Compound	Symmetry	Case	Theory	Result
TiTaNbMo6	P312, #149	-	PBEsol	density of states within about 0.2 eV of the Fermi level 0.705 states/eV per atom
Hf5Fe	C2/m	-	PBEsol	density of states within about 0.2 eV of the Fermi level 1.075 states/eV per atom
RaN2	C2/c, #15	+1.5% (010) biaxial strain	PET-MAD-S 1.6 (machine-learned potential)	energy relative to the unstrained cell 1.423 meV/atom; mean in-plane stress, positive in tension 0.763 GPa
fluorite-type AuIn2	-	-	r2SCAN	density of states within about 0.2 eV of the Fermi level 0.331 states/eV per atom; mean Fermi velocity 12.17 10⁵ m/s
WGeO4	Pnna, #52	-	r2SCAN	volume 13.2 Å³ per atom
Fe3CuSi4	R3, #146	-	r2SCAN	density 6.439 g/cm³; mean distance to the nearest neighbour 2.283 Å; lattice constant a 6.272 Å; lattice constant c 7.797 Å; mean distance from the Cu site to its 13 nearest neighbours 2.556 Å
B2PAs	P3m1, #156	+2.4% (0001) biaxial strain	PBEsol	strain normal to the (0001) plane -0.293 %
MnNiGe	P63/mmc, #194	FM configuration	rVV10	largest spin moment on one atom 2.683 μB